{"formula": "CoSi2", "sg": "Fm-3m, no. 225", "case": "unsupported Ø 0.87 nm nanowire with [110] axial orientation, made, longitudinal transport at 300 K, one 18-atom Co6Si12 unit per period", "xc": "PBEsol on rescaled r²SCAN geometries", "remark": "not checked against measurements", "ballistic conductance [G₀]": 5.07, "ballistic conductance per cross-sectional area [×10¹⁵ S/m²]": 0.657, "ratio to the bulk's ballistic conductance per area": 0.817, "ratio to the bulk's conductivity (at the same constant relaxation time)": 0.510}
{"formula": "Nb", "sg": "Im-3m, no. 229", "case": "unsupported Ø 0.75 nm nanowire with [111] axial orientation, made, 7 atoms per unit cell, T = 300 K, transport along the wire axis", "xc": "DFT-r2SCAN", "remark": "not checked against measurements; magnetic here, unlike the bulk, perhaps spuriously", "ballistic conductance (Fermi level shifted by -0.2 eV) [G₀]": 8.38, "ballistic conductance (Fermi level shifted by -0.1 eV) [G₀]": 8.33, "ballistic conductance (Fermi level shifted by +0.1 eV) [G₀]": 6.76, "ballistic conductance (Fermi level shifted by +0.2 eV) [G₀]": 9.00}